oxygen vacancy (V_O) close to the interface between amorphous HfO<sub>2</sub> and amorphous Al<sub>2</sub>O<sub>3</sub>, 5.0 Å deep in the a-Al<sub>2</sub>O<sub>3</sub> layer measured from interface 1, bonded to 3 Al
functional: HISS
remark: one site in one model; shallow levels aren't counted; includes a wider rearrangement of the stack; a lower state of another sort isn't counted; a lower structure may be missing
preferred charge state for a Fermi level at the valence band top of amorphous HfO<sub>2</sub>: 2 e
stable charge state at the CBM of amorphous HfO<sub>2</sub>: 0.00 e

O interstitial near the amorphous HfO<sub>2</sub>/amorphous SiO<sub>2</sub> interface, within amorphous HfO<sub>2</sub>, 3.4 Å off interface 2, attached to 2 O in charge state q = +2, to 4 Hf in charge state q = -2
functional: HISS
remark: one site in one model; shallow levels aren't counted; includes a wider rearrangement of the stack; the defect moves or rebonds away from this site; its depth differs with its charge
preferred charge state for a Fermi level at the valence band top of amorphous HfO<sub>2</sub>: 2 e
stable charge state at the CBM of amorphous HfO<sub>2</sub>: -2 e